Calculated properties

* GdRhIn2 (Cmcm, orthorhombic): DFT (r2SCAN) density 9.30 g/cm³, energy above competing phases -19 meV/atom, cohesive energy 4.27 eV/atom, states at Fermi level 0.49 per eV per atom
* CdZnSn2As4 (I-4): r2SCAN+rVV10 density 5.61 g/cm³, energy above competing phases 6 meV/atom, cohesive energy 2.98 eV/atom
* PtS (R-3m, rhombohedral): optB86b-vdW density 10.60 g/cm³, energy above competing phases 138 meV/atom, states at Fermi level 0.55 per eV per atom; vs lab value: PtS (P42/mmc): density = 10.04 g/cm³ (300 K)
* BeGeAs2 (I-42d, tetragonal): DFT (r2SCAN) density 4.86 g/cm³, energy above competing phases -66 meV/atom, cohesive energy 3.60 eV/atom
* Sr2CdBr6 (P-3, trigonal): r2SCAN+rVV10 density 4.94 g/cm³, energy above competing phases 38 meV/atom, cohesive energy 3.49 eV/atom
* ordered MgSe0.2S0.8 (I4/mmm, tetragonal): DFT (r2SCAN) density 3.00 g/cm³, energy above competing phases 13 meV/atom, cohesive energy 3.91 eV/atom
* Mg2In2Te5 (C2): r2SCAN+rVV10 density 4.84 g/cm³, energy above competing phases 21 meV/atom, cohesive energy 3.06 eV/atom
* TiMo (Pm-3m, cubic): r2SCAN+rVV10 density 7.68 g/cm³, cohesive energy 5.46 eV/atom, states at Fermi level 1.788 per eV per atom
* Ba6Mg11F34 (P-1, triclinic): DFT (r2SCAN) density 4.30 g/cm³, energy above competing phases 2 meV/atom, cohesive energy 5.16 eV/atom
* ordered Mg0.2Cd0.8Te (I-4, tetragonal): r2SCAN+rVV10 density 5.37 g/cm³, energy above competing phases 1 meV/atom, cohesive energy 2.57 eV/atom
* LaRu2Si2 (I4/mmm): DFT (r2SCAN) density 7.38 g/cm³, energy above competing phases -106 meV/atom, cohesive energy 6.12 eV/atom, states at Fermi level 0.37 per eV per atom
* ordered Mg0.25Cd0.75Se (I-42m, tetragonal): r2SCAN+rVV10 density 5.06 g/cm³, energy above competing phases 7 meV/atom, cohesive energy 2.98 eV/atom
* Ta2Si (Pnma, orthorhombic): DFT (r2SCAN) density 13.30 g/cm³, cohesive energy 7.44 eV/atom, states at Fermi level 0.31 per eV per atom; vs lab value: Ta2Si (I4/mcm): density = 13.554 g/cm³ (X-ray)
* HfNbC2 (I41/amd): DFT (r2SCAN) density 10.38 g/cm³, energy above competing phases 6 meV/atom, cohesive energy 7.88 eV/atom, states at Fermi level 0.26 per eV per atom
* Mg2VO3 (Immm, orthorhombic): r2SCAN+U density 4.27 g/cm³, energy above competing phases 5 meV/atom
* Lu3NiRhIn4 (P-6, hexagonal): r2SCAN+rVV10 density 10.19 g/cm³, energy above competing phases 23 meV/atom, cohesive energy 4.54 eV/atom, states at Fermi level 0.43 per eV per atom